Computed values

With mBEEF, we obtain for Ta2GeC in R3m a D(E) averaged from about 0.2 eV below to about 0.2 eV above EF of 0.299 states/eV per atom and an average Fermi velocity of 6.249 10⁵ m/s.
Calculations on CsGeSb in P3m1 with BEEF-vdW yield a VRH shear modulus G of 12.88 GPa, an aggregate Young's modulus Y (VRH) of 32.27 GPa, a C11 of 43.57 GPa, a C12 of 11.73 GPa, a C13 of 13.09 GPa and a C33 of 33.62 GPa.